Computed values

A (11-20)-oriented surface of IrKS2 (R-3m) (7.4 Å film) was studied in r2SCAN+D3(BJ), where its calculated minimum direct band gap equals 0.757 eV.